{"formula": "NiAs-type rhodium monotelluride", "case": "compare: structure", "xc": "PBEsol against the same structure", "energy in PBEsol above the lower structure in its try's report [meV per atom]": 56}
{"formula": "hexagonal NaVSb₂", "sg": "#187", "xc": "r²SCAN+rVV10", "largest atomic moment [μB]": 1.31, "magnetisation [T]": 0.03, "size of the spin polarisation at Fermi level [%]": 5, "lead of parallel spins over the best other order [meV per magnetic atom]": -37}
{"formula": "hexagonal Y₂CoRuI", "sg": "#186", "xc": "r²SCAN+rVV10, from the Fermi surface", "mean plasma frequency [eV]": 1.87}
{"formula": "NaMnCdGe2", "sg": "P21/m", "xc": "r2SCAN meta-GGA", "volume [Å³ per atom]": 21.2}